## tetragonal silver aluminium sulfide (AgAlS<sub>2</sub>) [P-4m2, tetragonal]
r2SCAN+rVV10 results
mass density: 3.95 g/cm^3
E<sub>compound</sub> − E<sub>competing</sub> phases: 37 meV atom⁻¹
cohesive energy: 4.13 eV per atom
experiment: AgAlS2 (chalcopyrite, I-42d): density 3.94 g/cm³

## LiZn2BO4 [Pc]
r²SCAN results
mass density: 4.70 g/cm^3
E<sub>compound</sub> − E<sub>competing</sub> phases: 26 meV atom⁻¹
cohesive energy: 4.81 eV per atom

## triclinic PbFe<sub>5</sub>(HSO<sub>4</sub>)<sub>7</sub>(SO<sub>4</sub>)<sub>5</sub> [P1, triclinic]
r2SCAN+U+rVV10 results
mass density: 3.08 g/cm^3
E<sub>compound</sub> − E<sub>competing</sub> phases: 19 meV atom⁻¹

## Zn3Se2S [Cc]
r2SCAN+rVV10 results
mass density: 5.00 g/cm^3
E<sub>compound</sub> − E<sub>competing</sub> phases: 5 meV atom⁻¹
cohesive energy: 3.13 eV per atom

## orthorhombic ordered BaGe<sub>0.5</sub>Si<sub>0.5</sub> [Amm2, orthorhombic]
r2SCAN+rVV10 results
mass density: 4.91 g/cm^3
E<sub>compound</sub> − E<sub>competing</sub> phases: 6 meV atom⁻¹
cohesive energy: 3.98 eV per atom
DOS at E<sub>F</sub>: 0.24 per eV per atom

## CaMgTeSe [P63mc]
r2SCAN+rVV10 results
mass density: 4.35 g/cm^3
E<sub>compound</sub> − E<sub>competing</sub> phases: 56 meV atom⁻¹
cohesive energy: 3.95 eV per atom

## triclinic GdAg<sub>15</sub>Hg<sub>8</sub>CdGe<sub>7</sub>Te<sub>16</sub>Se<sub>16</sub> [P1, triclinic]
r2SCAN+rVV10 results
mass density: 6.69 g/cm^3
E<sub>compound</sub> − E<sub>competing</sub> phases: 61 meV atom⁻¹
cohesive energy: 2.88 eV per atom

## monoclinic GeAs<sub>2</sub>O<sub>7</sub> [P2<sub>1</sub>/c, monoclinic]
r2SCAN+rVV10 results
mass density: 4.24 g/cm^3
E<sub>compound</sub> − E<sub>competing</sub> phases: 13 meV atom⁻¹
cohesive energy: 4.46 eV per atom

## Sc7HfV7O28(CO4) [Fmm2]
HSE results
mass density: 4.18 g/cm^3
E<sub>compound</sub> − E<sub>competing</sub> phases: 28 meV atom⁻¹

## cubic ScCu<sub>4</sub>Ag [F-43m, cubic]
r²SCAN results
mass density: 8.13 g/cm^3
cohesive energy: 3.95 eV per atom
DOS at E<sub>F</sub>: 0.588 per eV per atom

## monoclinic RbBa<sub>3</sub>Ir<sub>6</sub>O<sub>19</sub> [P2<sub>1</sub>, monoclinic]
r²SCAN results
mass density: 7.69 g/cm^3
E<sub>compound</sub> − E<sub>competing</sub> phases: 13 meV atom⁻¹
cohesive energy: 5.00 eV per atom
DOS at E<sub>F</sub>: 0.22 per eV per atom

## triclinic Al<sub>2</sub>Hf<sub>12</sub>Ge<sub>26</sub>O<sub>74</sub>(AsO<sub>6</sub>)(AsO<sub>4</sub>) [P1, triclinic]
r²SCAN results
mass density: 5.37 g/cm^3
E<sub>compound</sub> − E<sub>competing</sub> phases: 89 meV atom⁻¹
cohesive energy: 5.72 eV per atom

## monoclinic Ca<sub>3</sub>Sc<sub>9</sub>O<sub>16</sub> [Pm, monoclinic]
r²SCAN results
mass density: 4.00 g/cm^3
E<sub>compound</sub> − E<sub>competing</sub> phases: 32 meV atom⁻¹
DOS at E<sub>F</sub>: 0.09 per eV per atom

## NaOH·H2O [Pbca]
r2SCAN+rVV10 results
mass density: 1.86 g/cm^3
E<sub>compound</sub> − E<sub>competing</sub> phases: 13 meV atom⁻¹
cohesive energy: 3.59 eV per atom
experiment: density 1.72 g/cm³ (orthorhombic)

## cubic Cd<sub>2</sub>SiS<sub>4</sub> [Fd-3m, cubic]
r2SCAN+rVV10 results
mass density: 4.44 g/cm^3
E<sub>compound</sub> − E<sub>competing</sub> phases: 152 meV atom⁻¹
cohesive energy: 3.45 eV per atom

## hexagonal NaMgSnPS [P6<sub>3</sub>mc, hexagonal]
r2SCAN+rVV10 results
mass density: 3.40 g/cm^3
E<sub>compound</sub> − E<sub>competing</sub> phases: 46 meV atom⁻¹
cohesive energy: 3.48 eV per atom

## orthorhombic GeAs<sub>2</sub>Se [Pmc2<sub>1</sub>, orthorhombic]
optB86b-vdW results
mass density: 5.36 g/cm^3
E<sub>compound</sub> − E<sub>competing</sub> phases: 97 meV atom⁻¹

## rhombohedral CsPb<sub>26</sub>Se<sub>26</sub>Br [R3m, rhombohedral]
HSEsol results
mass density: 8.16 g/cm^3

## pyrite-type rhodium diselenide
r²SCAN results
mass density: 7.83 g/cm^3
E<sub>compound</sub> − E<sub>competing</sub> phases: 62 meV atom⁻¹
cohesive energy: 3.95 eV per atom
DOS at E<sub>F</sub>: 0.74 per eV per atom
experiment: density 8.012 g/cm³ (pyrite, powder, X-ray density)

## triclinic Sb<sub>2</sub>O(SO<sub>4</sub>)(TeO<sub>3</sub>) [P-1, triclinic]
r²SCAN results
mass density: 4.78 g/cm^3
E<sub>compound</sub> − E<sub>competing</sub> phases: -11 meV atom⁻¹
cohesive energy: 4.11 eV per atom

## monoclinic Ba<sub>2</sub>Pb<sub>4</sub>(OH)<sub>2</sub>S<sub>5</sub> [C2, monoclinic]
vdW-DF3-opt2 results
mass density: 6.30 g/cm^3
E<sub>compound</sub> − E<sub>competing</sub> phases: 21 meV atom⁻¹

## orthorhombic Be<sub>3</sub>WN<sub>4</sub> [Pmn2<sub>1</sub>, orthorhombic]
r2SCAN+rVV10 results
mass density: 6.26 g/cm^3
E<sub>compound</sub> − E<sub>competing</sub> phases: -2 meV atom⁻¹
cohesive energy: 5.92 eV per atom

## Cu17S8 [P2]
r²SCAN results
mass density: 6.16 g/cm^3
E<sub>compound</sub> − E<sub>competing</sub> phases: 92 meV atom⁻¹
cohesive energy: 3.71 eV per atom
DOS at E<sub>F</sub>: 0.09 per eV per atom

## rhombohedral ZrNb<sub>2</sub>C<sub>2</sub> [R-3m, rhombohedral]
r²SCAN results
mass density: 7.29 g/cm^3
E<sub>compound</sub> − E<sub>competing</sub> phases: 21 meV atom⁻¹
cohesive energy: 7.49 eV per atom
DOS at E<sub>F</sub>: 0.26 per eV per atom

## Er6PtBr10 [P-1]
r2SCAN+rVV10 results
mass density: 6.47 g/cm^3
E<sub>compound</sub> − E<sub>competing</sub> phases: -12 meV atom⁻¹

## monoclinic Zr<sub>2</sub>ON<sub>2</sub> [C2/c, monoclinic]
GGA-PBEsol results
mass density: 5.97 g/cm^3
E<sub>compound</sub> − E<sub>competing</sub> phases: 80 meV atom⁻¹

## tetragonal ordered Sn<sub>0.25</sub>Ge<sub>0.5</sub>Si<sub>0.25</sub> [I-42d, tetragonal]
GGA-PBEsol results
mass density: 4.95 g/cm^3
E<sub>compound</sub> − E<sub>competing</sub> phases: 42 meV atom⁻¹

## ZnPt2Ru3O12 [Cmm2]
r²SCAN results
mass density: 8.23 g/cm^3
E<sub>compound</sub> − E<sub>competing</sub> phases: 6 meV atom⁻¹
cohesive energy: 4.66 eV per atom
DOS at E<sub>F</sub>: 0.28 per eV per atom

## monoclinic Ta<sub>13</sub>O<sub>33</sub> [P2/m, monoclinic]
r²SCAN results
mass density: 8.45 g/cm^3
E<sub>compound</sub> − E<sub>competing</sub> phases: 48 meV atom⁻¹
cohesive energy: 7.30 eV per atom
DOS at E<sub>F</sub>: 0.17 per eV per atom

## monoclinic Cs<sub>12</sub>Ag<sub>6</sub>Bi<sub>5</sub>AuCl<sub>36</sub> [C2/m, monoclinic]
HSEsol results
mass density: 4.33 g/cm^3
E<sub>compound</sub> − E<sub>competing</sub> phases: 10 meV atom⁻¹

## triclinic Zn<sub>16</sub>Ge<sub>15</sub>BiSb<sub>31</sub>Te [P1, triclinic]
HSEsol results
mass density: 5.75 g/cm^3
E<sub>compound</sub> − E<sub>competing</sub> phases: 45 meV atom⁻¹

## CsSc3O5 [Cmcm]
r²SCAN results
mass density: 4.13 g/cm^3
E<sub>compound</sub> − E<sub>competing</sub> phases: 33 meV atom⁻¹
cohesive energy: 6.41 eV per atom